Q: What does transition-state theory on HSE06-D3(BJ)//r²SCAN+rVV10 give for the reaction N-H* + Hf(NEtMe)4 → N-Hf(NEtMe)3* + HNEtMe (Hf(NEtMe)4 = tetrakis(ethylmethylamido)hafnium) at a full inhibitor layer of acetylacetone (enol) (bound by Hacac + NH2* → C5H7O2* + NH3; 3.4 per nm²) on amorphous Si₃N₄ film surface with NH₂ and NH site densities of 4.3 and 4.3 nm⁻², respectively (supercell area 1.16 nm², p_gas = 10 Pa) (remark: not checked against measurements; from a constrained structure, not a true saddle; its edge-sharing tetrahedra may be unusually reactive; one patch of a glass that a learned potential made; the final products' energy is unknown; the slab has a lower form; with estimated vibrations)?
A: The log10 of the net rate per site in s⁻¹, ignoring competing reactions (150 °C) is -90.5, the log10 of the net rate per site in s⁻¹, ignoring competing reactions (250 °C) is -74.1 and the log10 of the net rate per site in s⁻¹, ignoring competing reactions (350 °C) is -63.0.

Task: estimate the HSE06 on r²SCAN geometries result for an O atom (bonded to 3 In and 1 Zn; 3.79 Å from the defect) at interstitial H (charge +1; as a hydroxyl; nearest metals Zn at 2.2 Å, Zn at 2.3 Å, Zn at 2.4 Å, In at 2.8 Å and In at 2.9 Å) in amorphous mixed oxide of indium, gallium and zinc in the atomic proportions 5:1:6 (remark: such values missed their lab check; a learned potential made the glass).
Answer: quadrupole coupling C_Q of ¹⁷O 3.28 MHz

Q: What does PBE0-D3(BJ)//ωB97X-D3(BJ) give for the gas-phase dissociation SnMeEt → SnEt + CH3 (remark: not checked against measurements)?
A: The bond dissociation energy at 0 K is 2.31 eV.

Q: What does r²SCAN-D4//ωB97X-D3(BJ) give for the gas-phase dissociation IrO(OH) → Ir(OH) + O (remark: not checked against measurements; includes a large, rough spin-orbit shift)?
A: The bond dissociation energy at 0 K is 6.09 eV.

Task: estimate the ωB97M-V//ωB97X-D3(BJ) result for gaseous Ru(NMe2) (name: (dimethylamido)ruthenium) (remark: a ground state's spin is unsure; not a one-electron transition, so may not be a spectrum's first strong band).
Answer: change in the cation's energy on relaxing from the neutral's geometry -0.04 eV

Task: estimate the B2GP-PLYP-D3(BJ)//ωB97X-D3(BJ) result for gaseous AlH(SiMe3) (name: hydrido(trimethylsilyl)aluminium) (remark: not checked against measurements).
Answer: vertical ionization energy 6.75 eV, adiabatic ionization energy 5.97 eV, vertical electron affinity 0.62 eV, adiabatic electron affinity 1.11 eV and anion vertical detachment energy 1.52 eV

Q: What does DFT (PBEsol) give for Fe_Ga in β-Ga₂O₃ (uncharged, at the octahedral gallium position, 5 unpaired e⁻)?
A: The distance from Fe to O (the 5th to 6th nearest O) is 2.14 Å and the stretching force constant between Fe and O (the 5th to 6th nearest O) is 0.8 eV/Å².

Q: What does ωB97M-V with measured sublimation enthalpies and rev-vdW-DF2's formation energy of the solid give for the reaction Ti(CH3)Cl3(g) + 2 [AlI3]2(g) + 13/2 H2(g) → TiAl(s) + 3 AlCl(g) + CH4(g) + 12 HI(g) (remark: this method missed its lab check)?
A: The reaction enthalpy at 298 K is 15.54 eV.

Task: estimate the RPBE on rescaled PBEsol geometries result for atomic hydrogen adsorbed on the (111) surface of Pt in Fm3̄m (unreconstructed (557) vicinal, 13.6 Å wide terraces bounded by close-packed A steps (square microfacets), H in mid-terrace hcp hollows with 3 bonds to terrace Pt, adsorbates 8.3 Å apart parallel to the steps) (remark: not checked against measurements; a single point with large forces left, so relaxing it would change the energy).
Answer: energy relative to its best terrace site 0.09 eV

Task: estimate the RPBE result for Siᵢ in HfSi in Pnma (remark: not checked against measurements).
Answer: effective formation energy (stoichiometric crystal at 300 °C) 4.44 eV

Task: estimate the scalar-relativistic r²SCAN result for an isolated pair of neutral P and Cd atoms (lowest electronic state found, classical scattering by the repulsive part of the potential, by centre-of-mass energy) (remark: not checked against measurements).
Answer: momentum-transfer cross section (at 100 eV) 3.81 Å², momentum-transfer cross section (at 300 eV) 2.35 Å², momentum-transfer cross section (at 1000 eV) 1.23 Å² and momentum-transfer cross section (at 3000 eV) 0.591 Å²

Q: What does rev-vdW-DF2 give for the CH₃C(CH)C(CH₂)CH₃/Ru(0001) adsorption system?
A: The shortest bond from adsorbate C to surface Ru is 2.04 Å, the shortest bond from adsorbate H to surface Ru is 1.97 Å, the longest C-H bond length within the adsorbate is 1.16 Å and the longest C-C bond length within the adsorbate is 1.51 Å.

Task: estimate the r2SCAN meta-GGA result for an interstitial Co atom in a-SiC:H with 42% H (charge -1 e, most stable site in each amorphous cell, cell-averaged) (remark: this method missed its lab check; the glass is a bond-switching model).
Answer: distance from Co to its nearest atom 1.80 Å

Q: What does r2SCAN meta-GGA give for a Si dangling bond (backed by two O and one Ge) with added OH near the interface of SiO2 on Ge(001) (1.1 Å into the a-SiO₂ from interface 2) (remark: one site in one model; the site was built around H, so may be tight; a lower structure may be missing; not checked against measurements)?
A: The passivation reaction energy (negative if exothermic) exchanging atoms with O2 molecules and H2 molecules (Fermi level at mid-gap of Ge) is -4.27 eV and the passivation reaction energy (negative if exothermic) from H2O, releasing 1/2 H2 (Fermi level at mid-gap of Ge) is -1.79 eV.

Task: estimate the r2SCAN meta-GGA result for an O atom (bonded to 2 In, 1 Ga and 1 Zn; 3.59 Å from the defect) at an O vacancy (charge 0; the missing O was bonded to 3 In and 1 Zn; nearest metals In at 1.5 Å, In at 2.0 Å, In at 2.4 Å, Zn at 2.5 Å and Zn at 3.1 Å) in amorphous InGaZnO4 (remark: not checked against measurements; a learned potential made the glass; with the core hole its sign may differ).
Answer: initial-state O 1s binding-energy shift (relative to its element's mean in the defect-free film) 0.03 eV and initial-state O 1s binding-energy shift (relative to the same atom without the defect) -0.20 eV

Q: What does HSE06 (partly with r²SCAN force constants) + T-matrix and Boltzmann transport give for Cd on C's site in 3C-SiC in F-43m (charge +1, 3 unpaired electrons, no free-carrier scattering, 1e20 defects/cm³) (remark: the same calculation in r2SCAN missed its lab check on dopants that give free carriers; the defect's scattering is probably a little low; leaves out scattering by the defect's spin or reorientation; from a small supercell, whose images affect the defect strongly)?
A: The mean phonon-defect scattering rate from the force-constant change alone (2 THz) is 0.28 ns⁻¹, the mean phonon-defect scattering rate from the force-constant change alone (3 THz) is 1.9 ns⁻¹, the mean phonon-defect scattering rate from the force-constant change alone (4 THz) is 17 ns⁻¹, the mean phonon-defect scattering rate from the force-constant change alone (6 THz) is 67 ns⁻¹, the mean phonon-defect scattering rate from the force-constant change alone (8 THz) is 150 ns⁻¹ and the mean phonon-defect scattering rate from the force-constant change alone (12 THz) is 130 ns⁻¹.

Q: What does ωB97M-V//ωB97X-D3(BJ) give for the gas-phase dissociation Mo(NtBu)H → MoH + NtBu (remark: not checked against measurements; unsure, as CCSD(T) disagrees)?
A: The bond dissociation energy at 0 K is 3.98 eV.

Q: What does r2SCAN meta-GGA give for an O atom (bonded to 1 In and 2 Ga; 2.60 Å from the defect) at interstitial H (charge -1; as a hydroxyl; nearest metals Ga at 2.4 Å, In at 2.6 Å, In at 2.7 Å, Ga at 2.8 Å and Ga at 2.9 Å) in In-Ga-O in the amorphous phase (In:Ga at. ratio 1:1) (remark: not checked against measurements; a learned potential made the glass; the structure isn't a minimum in HSE06; metals trap two of the electrons, and in HSE06 such forms are almost never as stable as charge +1; includes a lasting rearrangement of the glass; without the cell's charged background, about 0.2 eV higher per unit of positive charge; with the core hole its sign may differ)?
A: The initial-state O 1s binding-energy shift (relative to its element's mean in the defect-free film) is 0.45 eV and the initial-state O 1s binding-energy shift (relative to the same atom without the defect) is 0.03 eV.

Task: estimate the B2GP-PLYP-D3(BJ)//ωB97X-D3(BJ) result for the gas-phase dissociative ionization e⁻ + Ga(MeCp)Me → GaMe + MeCp⁺ + 2 e⁻ (remark: not checked against measurements; a ground state's spin is unsure).
Answer: thermochemical threshold energy at 0 K 9.15 eV

Task: estimate the rev-vdW-DF2//r²SCAN+rVV10 result for the reaction F* + H* → HF(g) (recombinative desorption) at the two atoms of one dimer (Si-F and Ge-H) on otherwise clean Si(001)-2×1 (2.36 nm² cell) (remark: not checked against measurements).
Answer: reaction energy (to the separated products) 2.30 eV, reaction energy (to the adsorbed products, before desorption) 2.05 eV and desorption energy of the gaseous product 0.25 eV

Q: What does r²SCAN-D4//rev-vdW-DF2 give for solid In(C9H19N)(C3HF6O)3 (C9H19N has SMILES CC1(C)CCCC(C)(C)N1, C3HF6O has SMILES [O-]C(C(F)(F)F)C(F)(F)F) (molecular crystal, space group P21/c, Z = 4 in the primitive cell) (remark: the same calculation in rev-vdW-DF2 missed its lab check on differences between like compounds; melting and decomposition are ignored; this method overstates metal-organics' vapor pressures, on average over tenfold; a very soft mode may overstate the entropy and pressure)?
A: The log10 of the vapor pressure in Pa (25 °C) is -2.3, the log10 of the vapor pressure in Pa (75 °C) is 0.8, the log10 of the vapor pressure in Pa (125 °C) is 3.2, the log10 of the vapor pressure in Pa (175 °C) is 5.0 and the sublimation temperature at a vapor pressure of 1 Torr is 374 K.

Q: What does r²SCAN-D4//ωB97X-D3(BJ) give for the gas-phase dissociative electron attachment e⁻ + triazole → C2H2N3 (SMILES C1=NC=N[N]1) + H⁻ (parent molecule: 1,2,4-triazole) (remark: not checked against measurements)?
A: The thermochemical threshold energy at 0 K is 3.87 eV.

Task: estimate the LDA on r²SCAN+rVV10 geometries result for a freestanding ZrO₂ membrane with (110) faces and 6 cation layers, derived from the tetragonal P42/nmc polymorph (Miller indices referred to a 3.6 × 3.6 × 5.2 Å cell, 2 HCl adsorbed per 26 Å² surface cell on each side) (remark: not checked against measurements; it may have no barrier to the lower form; only metastable).
Answer: surface energy (mean of both faces, relative to the crystal and free HCl at 0 K) -0.26 J/m2, energy relative to the bulk monoclinic (P21/c) phase and free HCl at 0 K -17.8 meV per cation and energy change from the bare film (per HCl taken up, negative if favorable) -1.994 eV

Q: What does HSE06 hybrid DFT give for Tl on Si's site in diamond cubic Si in Fd-3m (charge 0, spin 1/2, about C3v symmetry, nucleus: Si with 4 Si at 2.35 to 2.36 Å, 7.89 Å from the atom with the most spin, mean of 3 alike) (remark: probably depends on the cell's size; the isotropic part lacks core polarization)?
A: The principal ²⁹Si hyperfine value (smallest in size) is -0.30 MHz, the principal ²⁹Si hyperfine value (middle in size) is -0.53 MHz and the principal ²⁹Si hyperfine value (largest in size) is -5.38 MHz.